Computed values

Formula; Case; Functional; Remark; a_iso(²⁷Al) [MHz]; Axial part b of the aluminum-27 hyperfine interaction (A∥ = A_iso + 2b) [MHz]
AlN (aluminium nitride); Li atom occupying an Al lattice site complexed with a S atom occupying a N lattice site, charge +2, spin 3/2, about C3v symmetry, nucleus: Al with 4 N at 1.85 to 1.94 Å and 1 Li at 2.58 Å, 1.94 Å from the atom with the most spin, mean of 3 alike; DD-PBE0 on HSE06 geometries; "the ground state is unsure; the isotropic part lacks core polarization"; -7.59; 0.87
alpha-aluminum(III) oxide; Ca atom occupying an Al lattice site complexed with a Ga atom occupying an Al lattice site, charge 0, spin 1/2, about C1 symmetry, nucleus: Al with 6 O at 1.84 to 1.95 Å, 1.95 Å from the atom with the most spin; DD-PBE0 on HSE06 geometries; the isotropic part lacks core polarization; -11.9; 2.27